Q: What does r2SCAN with HSE06 band edges give for the O(i) defect in Al2Si2O7 in C2/c?
A: The unpaired electrons (charge +2) is 2.

Q: What does r2SCAN meta-GGA give for Ba2LaCu3O6 in P4/mmm?
A: The slowest magnon speed is 9.9 km/s.

Task: estimate the r2SCAN with spin–orbit coupling result for Fe2IrZn in P4/mmm.
Answer: orbital moments (spins along c, Ir) 0.109 μB, orbital moments (spins along a, Fe) 0.090 μB and orbital moments (spins along a, Ir) 0.091 μB

Task: estimate the r2SCAN meta-GGA result for the 197Au Mössbauer spectrum of Zr2Pt9Au in P4/mmm.
Answer: quadrupole splitting (Au) 0.43 mm/s, field gradient Vzz (Au) 4.01 ×10²¹ V/m² and field gradient's asymmetry (Au) 0.00

Task: estimate the r2SCAN with spin–orbit coupling result for hole transport in Ba2AlTe4 in P2_1/m (remark: The undoped crystal's own electrons and holes change the coefficient by 10 μV/K or more up to 10²⁰ per cm³ at 300 K, up to 10²¹ at 600 K and up to 10²¹ at 900 K, and the second set's often at heavier doping and lower temperature too. Those values, of which some even have their sign reversed, hang on the overlap, and on giving electrons and holes the same relaxation time. r2SCAN can close a real gap. HSE06 gives these bands no gap).
Answer: Seebeck coefficient at 600 K (doping 1e+20 per cm³) -1 μV/K and Seebeck coefficient at 600 K (doping 1e+21 per cm³) -4 μV/K

Q: What does r2SCAN with HSE06 band edges give for the N(O) defect in BaIn2O4 in P2_1/c (site 4e, (x, y, z) = (0.46, 0.6, 0.19), μ limit with the lowest defect E_form)?
A: The formation energy with Fermi level at valence band top (charge +3) is -1.01 eV and the formation energy with Fermi level at valence band top (charge +2) is 0.24 eV.

Q: What does r2SCAN meta-GGA give for BaSr2Ge in Cmcm?
A: The resistivity times mean free path along worst axis is 259 ×10⁻¹⁶ Ω m² and the spin polarisation of current is 5 %.

Q: What does HSE06 with spin–orbit coupling give for electrons in Bi6GeTe10 in R-3m?
A: The highest power factor over relaxation time (300 K) is 2.8 ×10¹⁰ W/(m K² s) and the highest power factor over relaxation time (600 K) is 7.7 ×10¹⁰ W/(m K² s).

Task: estimate the r2SCAN meta-GGA result for Y2IrB10 in Pbam.
Answer: lowest plasmon 18.64 eV and width of hyperbolic range 0.00 eV

Task: estimate the r2SCAN+U shifted to the HSE06 gap result for MgCoMn3O8 in Cm.
Answer: calculated onset above band gap 0.13 eV, onset of direct absorption at 10 per μm 3.24 eV, direct absorption at 589 nm 2.7 per μm and efficiency of an ideal solar cell 0.5 μm thick by direct absorption 21.7 %

Task: estimate the r2SCAN with HSE06 band edges result for the Zn(Mg) defect in ordered Mg0.25Cd0.5Zn0.25O in Imma (in the growth regime where the defect forms most readily).
Answer: formation energy with Fermi level at valence band top (charge 0) 0.12 eV

Task: estimate the r2SCAN+rVV10 result for the Va(Ga)^{0} defect in Cu3Ga3Te4Se2 in C2 (Wyckoff position 4c at (0.12, 1.0, 0.86), Ga-rich limit).
Answer: unrelaxed formation energy 2.46 eV